At the PBEsol+U+SOC level, trigonal LiFeO6Cl in P312, No. 149 (remark: doubtful: the run may have ended in a false, metastable or unconverged electronic or spin state) shows a maximum site-projected spin moment of 2.097 Bohr magnetons and a magnitude of the largest atomic orbital magnetic moment of 0.037 Bohr magnetons.

According to r2SCAN+rVV10, trigonal Mg3Mn2HgSe6 in P3m1, No. 156 (lattice fixed to that of Mg3Mn2HgS6) has a maximum site-projected spin moment of 4.364 Bohr magnetons.